First-principles data

wurtzite ZnO doped with 50% Mg on the cation sites, with the dopants aligned in continuous columns along the c axis, stress: 0, cell: Zn24Mg24O48, polarization reversal path: lowest found without constraints, formula units switched: 48 by HSE06 on r2SCAN+rVV10 geometries → calculated band gap (at the transition state) 3.72 eV
layered hexagonal (held flat) Al0.75Sc0.25N with La on 16.7% of the cation sites, clamped to the wurtzite phase's (0001) plane at +3% biaxial strain, one quasi-random Al28Sc12La8N48 cell by HSE06 on r2SCAN+rVV10 geometries (remark: this method missed its lab check) → calculated band gap (counting any defect levels) 2.21 eV
stack of α-In2Se3-type Ga2Se3 (fourfold side up), α-In2Se3-type Ga2Se3 (fourfold side down) and α-In2Se3-type Ga2Se3 (fourfold side up) (bottom to top) in AcBbA BcCaB CbAaC stacking, stacking listed bottom to top, anions in uppercase by r2SCAN+rVV10 (remark: not checked against measurements) → calculated band gap 1.20 eV
Ca-substituted perovskite SrTiO3 (6 Ca on Sr sites per 8 formula units), one special quasirandom structure, stress-free, space group P42mc by DD-PBE0 on r2SCAN+rVV10 geometries (remark: not checked against measurements) → calculated band gap 3.90 eV